According to r²SCAN+rVV10, Y,P co-doped antipolar orthorhombic Pbca Hf0.5Zr0.5O2 with 9.38% Y and 9.38% P on the cation sites (stress-free, one quasi-random Hf13Zr13Y3P3O64 cell) has an effective coordination number of P of 3.9, a mean bond length of P of 1.558 Å, an effective coordination number of O of 2.9 and a mean bond length of O of 2.022 Å.